According to HSE06 hybrid DFT, Ga vacancy in GaAl3As4 in P-43m has a transition level above valence band (0/-1) of 0.61 eV, a transition level below conduction band (0/-1) of 1.29 eV, a transition level above valence band (-1/-2) of 1.02 eV, a transition level below conduction band (-1/-2) of 0.88 eV, a transition level above valence band (-2/-3) of 1.20 eV and a transition level below conduction band (-2/-3) of 0.70 eV.
At the HSE06 hybrid DFT level, C on P's site in chalcopyrite ZnGeP2 in I-42d shows a transition level above valence band (0/-1) of 0.03 eV and a transition level below conduction band (0/-1) of 1.86 eV.